| Formula | Case | Theory | Remark | Result |
|---|---|---|---|---|
| low-density amorphous InGaZnO4 (5.53 g/cm³) | Zn atom (bonded to 4 O at 1.89 to 2.04 Å), defect-free, quenched sample 6 | HSE06 on r2SCAN geometries | such values missed their lab check; a learned potential made the glass | ⁶⁷Zn quadrupole coupling C_Q (eQV_zz/h) -30.5 MHz |
| amorphous Ga-Zn oxide (Ga:Zn = 1:2) | Zn atom (bonded to 4 O at 1.94 to 1.99 Å), defect-free, quenched sample 1 | r2SCAN with semicore states | such values missed their lab check; a learned potential made the glass | ⁶⁷Zn quadrupole coupling C_Q (eQV_zz/h) -13.2 MHz |
| amorphous In-Zn oxide (In:Zn = 1:3) | Zn atom (bonded to 4 O at 1.92 to 2.13 Å), defect-free, quenched sample 1 | r2SCAN | such values missed their lab check; a learned potential made the glass; the sign means little, as η is near 1 | ⁶⁷Zn quadrupole coupling C_Q (eQV_zz/h) 33.9 MHz; asymmetry η_Q of the quadrupole coupling tensor 0.95 |
| In-Ga-Zn oxide (amorphous, 1:1:4 metal atomic ratio) | Zn atom (bonded to 4 O at 1.91 to 2.00 Å), defect-free, quenched sample 4 | r2SCAN with semicore states | such values missed their lab check; a learned potential made the glass | ⁶⁷Zn quadrupole coupling C_Q (eQV_zz/h) 24.1 MHz |
| In-Ga-Zn oxide (amorphous, 2:1:2 metal atomic ratio) | Zn atom (bonded to 4 O; 4.00 Å from the defect) at an O vacancy holding one H (charge +1; as H on metal; the missing O was bonded to 1 In, 1 Ga and 1 Zn; nearest metals Ga at 1.8 Å, Zn at 1.9 Å, In at 2.2 Å, In at 3.5 Å and Ga at 3.5 Å) | r2SCAN | such values missed their lab check; a learned potential made the glass | ⁶⁷Zn quadrupole coupling C_Q (eQV_zz/h) 30.0 MHz; asymmetry η_Q of the quadrupole coupling tensor 0.04 |